First-principles data

DFT (PBEsol) run on Mg2ZnSi2GeP6 (Cm, No. 8) finished: energy of mixing from Mg3Si2GeP6 and Zn3Si2GeP6 in the P31m structure = 6.181 meV/atom